Computed values

LaOs4B4 (space group P4_2/n, #86), r2SCAN structure / r2SCAN meta-GGA / ⟨vF⟩: 1.97 ×10⁵ m/s
Ti2AlN (space group P6_3/mmc, #194), Cu at the N position / PBEsol on r²SCAN geometries (remark: not checked against measurements) / solution energy of Cu relative to bulk Cu and N2: 7.60 eV
gas-phase reaction Cr(CO)5(PEt3) → Cr(CO)5 + PEt3 / PBE0-D3(BJ) / Cr-P internuclear distance to the outgoing ligand in the undissociated reactant: 2.353 angstrom / total Wiberg-Mayer bond order to the leaving ligand: 0.45 / relaxed stretching force constant of the bond being broken: 142 N/m / Bader charge of the leaving ligand in the reactant: 0.24 e / ΔE_elec for dissociation into unrelaxed fragments: 239 kJ mol⁻¹
clean TiO2 anatase (101), ordered monolayer of the thiol C18H38S (R-SH → RS* + H*, R = octadecyl, H* on a surface anion), 5.17 molecules per nm², 2 per cell / optB88-vdW on rev-vdW-DF2 geometries (remark: not checked against measurements; not every molecule is bonded to the surface; protons moved, so the layer isn't quite the equation's product) / reaction energy per molecule relative to the uncoated surface and gas-phase molecules (negative = favorable): -2.86 eV
C (space group Fd-3m), interstitial Ni, neutral / HSE06 hybrid DFT (remark: from a small supercell, whose images affect the defect strongly) / interatomic separation r(Ni-C) for the 3 C atoms closest to Ni: 1.71 angstrom / interatomic distance r between Ni and its 4th–6th closest C atoms: 1.74 angstrom
AgMo6S8 (space group R-3), r2SCAN structure / r²SCAN + SOC / product of bulk resistivity and electron mean free path for current along a, with constant mean free path: 40.1 ×10⁻¹⁶ Ω m² / ρ₀λ product along c (constant mean free path approximation): 30.4 ×10⁻¹⁶ Ω m² / ρλ product (constant mean free path, from the direction-averaged conductivity): 36.2 ×10⁻¹⁶ Ω m²
near-interface H interstitial in Si3N4/Si(001), 4.3 Å into the amorphous Si3N4 from interface 2, bonded to 1 N at charge +1, bonded to 1 Si at charge -1 / HSE06 hybrid DFT (remark: one site in one model) / net spin magnetic moment in charge state +1: 0.00 μ_B / d(H–N), shortest bond of the H atom, q = +1: 1.013 angstrom / intrinsic atomic orbital (IAO) partial charge of H in charge state +1: 0.31 e
LaRh3Ga2 (space group P6/mmm), r2SCAN structure / r²SCAN + Boltzmann transport with a constant mean free path (remark: this method missed its lab check; may not be converged; so anisotropic that a polycrystal's value can lie far from the mean) / ordinary RH (B ∥ a, B → 0, 295 K): -0.739 ×10⁻¹⁰ m³/C / ordinary Hall resistivity per unit field ρH/B at 295 K for weak B along c (negative for electron-like conduction): 10.3 ×10⁻¹⁰ m³/C / orientationally averaged weak-field ordinary Hall coefficient at 295 K: 2.93 ×10⁻¹⁰ m³/C
clean AlN(10-10), neutral Ga atom on Al's site, 1.23 nm² cell / ωB97M-V//r²SCAN+rVV10 (remark: r2SCAN+rVV10 missed its lab check) / E(top layer) − E(layer 6): -0.31 eV / total-energy difference E_2nd layer − E_6th layer: 0.09 eV / 6th-to-3rd-layer segregation energy, negative when segregation is favoured: -0.03 eV / ΔE_seg (L6 → L4), <0 favourable: -0.01 eV
SiO/W(110) / detailed balance with unit sticking on RPBE//rev-vdW-DF2 (remark: the same calculation in rev-vdW-DF2 missed its lab check on binding energies) / log10 of the desorption rate constant in s⁻¹ at 200 °C: -12.5 / log10 of the desorption rate constant in s⁻¹ at 300 °C: -7.5 / log10 of the desorption rate constant in s⁻¹ at 400 °C: -4.0
(0001) surface of β-Si3N4 bearing 6.0 NH2 and 6.0 NH per square nanometer, band of the antisymmetric N-H stretch of weakly hydrogen-bonded NH2 bonded to Si (one mode per cell) at the reacting site after the step N-H* + SiMe3Cl → N-SiMe3* + HCl, 1.5 nm² cell / rev-vdW-DF2 (remark: such values missed their lab check in r2SCAN+rVV10; the product may have lower forms) / band position (harmonic approximation): 3510 1/cm
NiSi (space group Pnma, #62), freestanding 1.09-nm-diameter nanowire oriented along the [100] direction, 40 atoms per repeat, as Ni20Si20 / r2SCAN meta-GGA (remark: partly reconstructed from the ideal cut) / mean relative bond-length change Δd/d0 on relaxing the ideal bulk-truncated structure: -0.9 % / max. NW cross-sectional width (nucleus to nucleus): 10.1 angstrom
InGaZnO4 (space group P2/m, #10), F interstitial defect, Ga and Zn ordered in rows, charge 0, spin 1/2, about Cs symmetry, nucleus: F with 2 Zn at 1.93 Å and 1 Ga at 2.03 Å, part of the defect, 2.31 Å from the atom with the most spin / HSE06 hybrid DFT (remark: in a test radical the isotropic part was over 25% off the all-electron value) / Fermi contact hyperfine constant for ¹⁹F: 94.0 MHz / b(¹⁹F) in A∥ = a + 2b: 57.7 MHz
the gas-phase dissociation La(SiH3)Cl2⁺ → LaCl2 + SiH3⁺ / ωB97M-V//ωB97X-D3(BJ) (remark: not checked against measurements) / fragmentation energy at 0 K: 2.71 eV
the gas-phase addition WO2Cl2 + HI → WO(OH)Cl2I / r²SCAN-D4//ωB97X-D3(BJ) (remark: not checked against measurements) / H(products) − H(reactants) at 298 K: -31.6 kJ mol⁻¹
Ir (space group Fm-3m, #225), unsupported (111) film with a thickness of 1.78 nm, made, 8 atomic layers, 300 K, current along [1-21] / PBEsol on rescaled r²SCAN geometries (remark: not checked against measurements) / width-normalized ballistic conductance at ΔEF = -0.2 eV: 41.2 G₀/nm / width-normalized ballistic conductance at ΔEF = -0.1 eV: 39.5 G₀/nm / width-normalized ballistic conductance at ΔEF = +0.1 eV: 36.8 G₀/nm / width-normalized ballistic conductance at ΔEF = +0.2 eV: 36.2 G₀/nm
hydroxylated alpha-Al2O3 (0001) carrying 15.3 × 10¹⁴ bridging OH/cm², band of the rock of CH3 bonded to C (the lower in wavenumber of 2 such; 2 modes per cell) at the reacting site after the step O-H* + Hf(MeCp)2Me(OMe) → O-Hf(MeCp)2(OMe)* + CH4, 1.4 nm² cell / r²SCAN+rVV10 (remark: such values missed their lab check in r2SCAN+rVV10; the product may have lower forms) / harmonic freq. (intensity-weighted avg.): 991 1/cm / vibrational wavenumber in the harmonic approximation with hydrogen exchanged for deuterium: 777 1/cm
amorphous SiO2 surface bearing 4.1 OH groups per nm², reaction [C2H3O2]* + Zr(NMe2)4 → NMe2* + [C2H3O2]Zr(NMe2)3 (Zr(NMe2)4 = tetrakis(dimethylamido)zirconium) at a full inhibitor layer of acetic acid (bound by AcOH + OH* → C2H3O2* + H2O; 3.4 per nm²), less one molecule per cell,, 1.45 nm² cell / rev-vdW-DF2//r²SCAN+rVV10 (remark: not checked against measurements; one patch of a glass that a learned potential made; the slab has a lower form) / reaction energy from the separated reactants to the adsorbed products: -0.75 eV / reaction energy including product desorption, relative to the separated reactants: -0.67 eV
a Si dangling bond (backed by three O) near the interface of SiO2 on Si(001) (model 3), 3.6 Å into the amorphous SiO2 from interface 2, total charge +1, reaction: Si-H + H on an anion → bare Si + H2 / r²SCAN + harmonic transition-state theory (remark: one path at one site in one model; only H's modes are counted; no tunnelling; the same calculation in HSE06 missed its lab check) / kH/kD for the forward reaction at 125 °C: 4.1 / kH/kD for the forward reaction at 400 °C: 2.5 / kr,H/kr,D at 125 °C: 1.7 / kr,H/kr,D at 400 °C: 1.8
LuZn3 (space group Pnma, #62), r2SCAN structure, axes b < a < c / GGA-PBEsol / product of bulk resistivity and electron mean free path for current along a, with constant mean free path: 15.5 ×10⁻¹⁶ Ω m² / product of bulk resistivity and electron mean free path for current along b, with constant mean free path: 12.8 ×10⁻¹⁶ Ω m² / ρ₀λ product along c (constant mean free path approximation): 23.5 ×10⁻¹⁶ Ω m² / ρλ product (constant mean free path, from the direction-averaged conductivity): 16.2 ×10⁻¹⁶ Ω m²
clean Mo(110), F atom (bonded to W, and to Mo of the surface; one of 3 alike) of intact adsorbed WF6, coverage 0.89 per nm² / PBEsol ΔSCF on r²SCAN+rVV10 geometries (remark: not checked against measurements; partly dissociated, with a bond stretched by over 18%; at best metastable, as a reacted form is lower) / F 1s XPS chemical shift referenced to F bonded to W in the free WF6 molecule after addition of the adsorbate-free surface's work function: -3.76 eV
AlClI2 on the mixed aluminum/nickel-terminated NiAl (110) surface / detailed balance with unit sticking on optB88-vdW//rev-vdW-DF2 (remark: the same calculation in rev-vdW-DF2 missed its lab check on binding energies; a pose with a barely broken bond is lower; some starts fell apart, so it may be short-lived) / log10 of the desorption rate constant in s⁻¹ at 200 °C: -2.8 / log10 of the desorption rate constant in s⁻¹ at 300 °C: 0.6 / log10 of the desorption rate constant in s⁻¹ at 400 °C: 3.0
4H-SiC, Ag at the C position, on the 2b site with 4 Si neighbours at a mean 1.88 Å / HSE06 hybrid DFT (remark: less sure for a partly filled d or f shell; a lower state may be missing; the host's gap may be too narrow) / (2+/1+) level relative to the valence band maximum: 1.63 eV / (2+/1+) level's depth below the conduction band minimum: 1.51 eV / (1+/0) level relative to the valence band maximum: 2.31 eV / (1+/0) level's depth below the conduction band minimum: 0.83 eV / (0/1−) level relative to the valence band maximum: 2.73 eV / (0/1−) level's depth below the conduction band minimum: 0.41 eV
Nb (space group Im-3m, #229), Cu in solid solution / optB86b-vdW on r²SCAN geometries (remark: the same calculation in r2SCAN missed its lab check on differences between solutes) / Q_vac (equilibrium, from the most stable site): 3.51 eV
gas-phase dissociative ionization e⁻ + EtOH → CH2CH2OH⁺ (rearranged) + H + 2 e⁻, parent molecule: ethanol / B2GP-PLYP-D3(BJ)//ωB97X-D3(BJ) (remark: this method's mean absolute error is over its lab check's limit) / thermochemical threshold at 0 K: 10.60 eV
pristine TiN(100), C atom (in C8H10O2Ru; bonded to 3 C and Ru; one of 2 alike) of the adsorbed product of the step Ru(dmbd)(CO)3 → Ru(dmbd)(CO)2* + CO* (dmbd = 2,3-dimethylbutadiene), coverage 0.86 per nm² / r²SCAN on r²SCAN+rVV10 geometries (remark: the product may have lower forms) / atoms-in-molecules (AIM) charge on C in the ground state: -0.05 e / range of initial-state C 1s core-level shifts among like atoms (max − min): 0.09 eV
aqueous conversion of [Zn(CH2N5)2(H2O)4] (octahedral, singlet, ligand bound by 2 ring N) to [Zn(CH2N5)2(H2O)2] (tetrahedral, singlet, ligand bound by 2 ring N), balanced by liquid water; ligand, in any protonation state: 5-aminotetrazolate / LC-ωPBE-D3(BJ)/SMD//B3LYP-D4 with no outer waters (remark: not checked against measurements) / ΔG⦵ at 25 °C: -18.9 kJ mol⁻¹
S substituting for Si at the Σ5 (310)[001] symmetric tilt grain boundary in fluorite CoSi2, one solute atom per 0.89 nm² / GGA-PBEsol (remark: not checked against measurements) / lowest segregation energy, referenced to a substitutional site in bulk CoSi2 (negative values favour segregation): -1.25 eV
Ru(0001)-(2×2) with 0.25 ML of O in hcp sites, surface Ru atom (bonded to 9 Ru, and to S of the adsorbate; 1.2 Å below the adsorbate-free surface's top heavy atom) beside intact adsorbed HexSH, coverage 0.99 per nm² / r²SCAN on r²SCAN+rVV10 geometries / atoms-in-molecules (AIM) charge on Ru in the ground state: 0.04 e / atoms-in-molecules (AIM) charge on Ru with the core vacancy present and its charge counted: -0.26 e
Ga-doped Si3Ge (P-4m2, 2.08% of Si sites substituted, 7.5×10²⁰ cm⁻³), ordered alloy, periodic array of neutral dopants, site beside 2 Si and 2 Ge, at the undoped r2SCAN lattice, site symmetry mm2, no spin-orbit coupling / TASK on r²SCAN geometries (remark: the same calculation in HSE06 missed its lab check; another form is close in energy, and other methods may prefer it) / hole conductivity effective mass: 0.318 m₀ / plasma energy Ep without background dielectric screening: 1.81 eV
c-Si, N–S complex (N(Si)–S(Si)), charge 0, C3v symmetry, atom: the defect's N, with 3 Si as neighbours / r2SCAN meta-GGA / highest single-atom vibrational wavenumber with all other atoms frozen: 609 1/cm / Einstein wavenumber along the intermediate principal axis (all other atoms fixed): 609 1/cm / Einstein wavenumber along the softest principal axis (all other atoms fixed): 346 1/cm
As_2O≡Ga• centre near the interface of Al2O3 on Ga-terminated GaAs(001), 0.8 Å into the GaAs from interface 1, the upper cation-terminated (001) face of GaAs against Al2O3, total charge 0, reaction: Ga• + H2O → Ga-OH + H / RPBE (remark: one path at one site in one model; the released atom ends up bonded, not free; an end point may not be fully relaxed; the products have a lower arrangement; not checked against measurements) / energy of the final state with respect to the neutral dangling bond plus free H2O: 0.86 eV